## LuLiNa2I6 (C2, no. 5)
r2SCAN results
density: 4.27 g/cm³
energy above competing phases: 13 meV/atom
cohesive energy: 3.04 eV/atom

## ZnSc2Ge (Fm-3m, no. 225)
r2SCAN results
bulk modulus: 86 GPa

## TiMgTeCl3 (P3m1, no. 156)
r2SCAN+U+rVV10 results
formation energy: -1.66 eV/atom

## Fe2MgF6 (C2/m, no. 12)
PBE results
volume: 11.7 Å³/atom

## β-tridymite-type beryllium difluoride
PBE results
density: 1.67 g/cm³
energy above competing phases: 8 meV/atom
cohesive energy: 5.26 eV/atom
measured: BeF2 (amorphous, glass): density = 1.99 g/cm³; BeF2 (cristobalite): cohesive energy = 4.94 eV per atom

## LiSb3O4Br2 (Amm2, no. 38)
diffusion Monte Carlo on cohesion (with LDA's fixed nodes, against r2SCAN) results
correction by diffusion Monte Carlo to the cohesive energy: -0.03 eV per atom

## Fe2ThSi2 (Fmmm, no. 69)
r2SCAN results
volume: 16.3 Å³/atom

## CoNiO2 (R-3m, no. 166)
r2SCAN results
formation energy: -1.12 eV/atom